Task: estimate the rev-vdW-DF2 on r2SCAN+rVV10 geometries result for one Cl2 molecule in methyl-terminated OSG (SiCOH) with Me/Si ≈ 0.67 (Si₂₇C₁₈O₄₅H₅₄ cell) (site of lowest insertion energy in one supercell, nearest atom of the unperturbed glass 2.29 Å from its center, tightest contact Cl–O 2.71 Å) (remark: not checked against measurements; the glass is a bond-switching model; for the intact gas, which may also react with the glass).
Answer: solution energy (from the free gas, negative if bound) -0.42 eV

Q: What does r2SCAN-D4/SMD//B3LYP-D4 give for the aqueous cleavage of the In-O bond of [In(OH)3-OSi(OH)3]⁻ (a cluster model of a silicate of In) by water (3 extra explicit H2O, pure water, hydrolysis reaction) (remark: this method missed its lab check; the metal has fewer neighbors than in many solids, so may react far more easily than its film; the metal may hold too few waters; ωB97M-V's barriers on metals are below measured ones; forms with a further bridge, which can be much lower, were left out)?
A: The Gibbs energy barrier at 25 °C (largest rise from the reactants or any minimum reached first) is 23.9 kJ/mol and the log10 of the Eyring rate per bond in s⁻¹ (25 °C, in pure water) is 8.6.

Task: estimate the r2SCAN+rVV10 result for the reaction [C5H13O2Si]* + Mo(PhEt)2 → [C5H13O2Si]Mo(PhEt)* + PhEt (Mo(PhEt)2 = bis(ethylbenzene)molybdenum) at a full inhibitor layer of trimethoxy(propyl)silane (bound by Si(nPr)(OMe)3 + H* → SiC5H13O2* + CH4O; 2.8 per nm²) on amorphous SiO₂ surface with an OH density of 4.1 nm⁻² (1.45 nm² surface unit cell) (remark: not checked against measurements; one patch of a glass that a learned potential made; the slab has a lower form).
Answer: reaction energy (from the separated reactants to the separated products) 1.92 eV

Q: What does transition-state theory on r2SCAN-D4//PBE0-D3(BJ) give for the gas-phase reaction Zr(iPr)(NMe2)3 → ZrH(NMe2)3 + propene (remark: not checked against measurements)?
A: The log10 of the high-pressure rate constant in s⁻¹ (200 °C) is -0.8, the log10 of the high-pressure rate constant in s⁻¹ (300 °C) is 1.5 and the log10 of the high-pressure rate constant in s⁻¹ (400 °C) is 3.2.

Task: estimate the r2SCAN-D4//ωB97X-D3(BJ) result for the reaction GeF₄(NH₃)(g) → GeF₃(NH₃)(g) + F(g) (remark: not checked against measurements).
Answer: bond dissociation energy at 0 K 5.26 eV

Task: estimate the scalar-relativistic Hartree-Fock result for an isolated pair of neutral Co and Ba atoms (lowest electronic state found, relative to the separate atoms) (remark: not checked against measurements).
Answer: interaction energy (1.3 Å apart) 41.10 eV, interaction energy (1.4 Å apart) 28.10 eV, interaction energy (1.5 Å apart) 20.03 eV, interaction energy (1.6 Å apart) 14.70 eV, interaction energy (1.8 Å apart) 8.681 eV and interaction energy (2 Å apart) 5.905 eV

Q: What does ωB97M-V/SMD//B3LYP-D4 give for the intermediate in the aqueous cleavage of the Si-O bond of Si(OH)2F-OSiH3 (a cluster model of SiO2) by acid hydrolysis with H3O⁺ (1 further explicit water, etchant at 1 mol/L, associative path; at this point: adduct)?
A: The Si-O Wiberg bond order (bond to the leaving group) is 0.47, the intrinsic atomic orbital charge on the central Si is 1.96 e and the intrinsic atomic orbital charge on the leaving O is -0.85 e.

Q: What does ωB97X-D3(BJ) give for gaseous W(PF3)3⁺ (doublet, cation of: tris(trifluorophosphine)tungsten)?
A: The zero-point energy is 0.906 eV.

Q: What does r2SCAN+rVV10//rev-vdW-DF2 give for the reaction Mo((CH3)3CN)2(N(CH3)2)2(g) + 2 SiCl4(g) + 5 H2(g) → MoSi2(s) + 2 CH3C(CH2)CH3(g) + 2 CH3NCH2(g) + 8 HCl(g) + 2 NH3(g) (remark: this method missed its lab check, putting depositions too far uphill)?
A: The electronic reaction energy is 7.19 eV, the reaction free energy with each gas at 1 bar (200 °C) is 2.35 eV, the reaction free energy with each gas at 1 bar (300 °C) is 1.37 eV and the reaction free energy with each gas at 1 bar (400 °C) is 0.40 eV.

Task: estimate the HISS result for an O vacancy near the interface of SiO2 on GaN(1-100) (4.3 Å into the amorphous SiO2 from interface 2, at a site bonded to 2 Si, Fermi level at the VBM of GaN, against O2 molecules) (remark: one site in one model; not checked against measurements).
Answer: formation energy (charge +1) 3.45 eV and formation energy (charge 0) 5.65 eV

Task: estimate the PBEsol on r2SCAN+rVV10 geometries result for a shorted capacitor of wurtzite Al0.67Sc0.33N (0001) on Pt(111) and under Al(111) (8 cation planes thick, ordered alloy with zigzag chains of the rarer cation, fcc Pt and fcc Al strained to fit the film, abrupt single-domain model) (remark: not checked against measurements; an electrode reconstructed; such voltages were far off in lab checks, mostly with the wrong sign).
Answer: built-in voltage (top electron barrier minus bottom, at zero displacement field) -0.88 V

Q: What does PW6B95-D3(BJ)//ωB97X-D3(BJ) give for gas-phase ligand exchange between NbI₅ and AlH(CH₃)₂ to form NbHI₄ and Al(CH₃)₂I (remark: not checked against measurements)?
A: The transition-state enthalpy at 298 K (relative to the separated reactants, singlet path, step 2 of 2) is -129.0 kJ/mol.

Task: estimate the CCSD(T)//ωB97X-D3(BJ) result for dissociative electron ionisation of an isolated TiCl(NH₃) molecule giving neutral Ti(NH₃), Cl⁺ and 2 outgoing electrons (remark: not checked against measurements; a ground state's spin is unsure).
Answer: thermochemical threshold energy at 0 K 17.58 eV

Q: What does transition-state theory on HSE06-D3(BJ)//r2SCAN+rVV10 with a CCSD(T) cluster correction give for the reaction SiHCl3(g) → SiHCl2* + Cl* (dissociative adsorption) at two bonded surface atoms (bare Ge and bare Ge) on otherwise hydrogen-covered silicon (110) surface (surface cell area 1.25 nm²) (remark: r2SCAN+rVV10 missed its lab check on barriers)?
A: The log10 of the rate of crossing the barrier in s⁻¹ (from the gas at 1 Torr, per free site, 400 °C) is -0.3, the log10 of the rate of crossing the barrier in s⁻¹ (from the gas at 1 Torr, per free site, 600 °C) is 0.0, the log10 of the rate of crossing the barrier in s⁻¹ (from the gas at 1 Torr, per free site, 800 °C) is 0.3, the log10 of the rate of crossing the barrier in s⁻¹ (from the gas at 1 Torr, per free site, 1000 °C) is 0.5, the log10 of the rate constant of crossing the barrier in s⁻¹ (from the adsorbed state, 400 °C) is 7.8 and the log10 of the rate constant of crossing the barrier in s⁻¹ (from the adsorbed state, 600 °C) is 8.7.

Task: estimate the r2SCAN + a Boltzmann size-effect model result for tetragonal Ta₃Be₂ (P4/mbm) ((101) single crystal, transport along [010], fully diffuse surface scattering (p = 0)) (remark: not checked against measurements; its bulk resistivity comes from a calculation that missed its lab check; the phonons aren't converged).
Answer: thin-film resistivity at 295 K (5 nm thick) 52.0 μΩ cm, thin-film resistivity at 295 K (10 nm thick) 44.8 μΩ cm and thin-film resistivity at 295 K (20 nm thick) 41.4 μΩ cm

Task: estimate the rev-vdW-DF2 with HSE06 band edges result for Ge on Y's site in YAl3N4 (Cm) (an ordered alloy, with the pure elements as reservoirs) (remark: not checked against measurements).
Answer: formation energy with Fermi level in mid gap 0.86 eV and most stable charge with Fermi level in mid gap 1 e